Calculated properties

CuScSnSe3 (Cmcm) was studied in r²SCAN, where its ΔH_f equals -0.97 eV per atom. Within r²SCAN, BaYSn (P4/nmm) is found to have a plasma energy of 0.73 eV, a √⟨v_F²⟩ of 2.97 ×10⁵ m/s, a ρλ of 292 ×10⁻¹⁶ Ω m², a ħω_p,min of 0.24 eV, a largest principal plasma frequency of 0.88 eV and a ρλ product along the best axis of 202 ×10⁻¹⁶ Ω m². CsRbHfCl6 (P-31c) was studied in r2SCAN+rVV10, where its number of electrons in occupied 5p states per Cs atom equals 6.0, its mean energy of the filled cesium 5p states measured from the valence band edge equals -5.95 eV, its number of electrons in occupied 4p states per Rb atom equals 6.0, its mean energy of the filled rubidium 4p states measured from the valence band edge equals -8.49 eV, its number of electrons in occupied 5d states per Hf atom equals 2.4 and its number of electrons in occupied 3p states per Cl atom equals 5.5. Within r2SCAN+U, titanium(II) oxide (Cm) is found to have a mean Bader atomic volume of titanium of 10.1 Å3 and a mean Bader atomic volume of oxygen of 11.9 Å3. Within r2SCAN+rVV10 shifted to the HSE06 gap, CsPbYI6 (P312) is found to have a direct absorption onset at α = 1 μm⁻¹ of 3.98 eV, a calculated absorption threshold measured from the band-gap energy of 0.01 eV, a direct absorption onset at α = 10 μm⁻¹ of 4.04 eV, an optical absorption coefficient for vertical transitions at a wavelength of 589 nm of 0.00 per μm and a limiting efficiency of a 0.5-micrometre-thick solar cell based on the direct absorption spectrum of 0.0 %. SrYGa3O7 (Cmm2) was studied in HSE, where its calculated energy gap equals 4.99 eV. CaLa2Fe3O9 (Pnma) was studied in r2SCAN+U shifted to the HSE06 gap, where its static refractive index n(0) equals 2.92, its optical dielectric constant equals 8.51, its refractive index n (λ = 589 nm) equals 2.30, its long-wavelength birefringence equals 0.156, its birefringence at 589 nm equals 1.307 and its direct absorption onset at α = 1 μm⁻¹ equals 0.91 eV. MgZn2MnO4 (I-42m) was studied in r2SCAN+U, where its antiferromagnetic transition temperature equals 5.3 K, its mean-field transition temperature T_MF equals 13 K, its θ_CW equals -3.7 K, its bandwidth of the spin-wave dispersion equals 1.7 meV and its maximum spin wave speed c_max equals 0.59 km s⁻¹.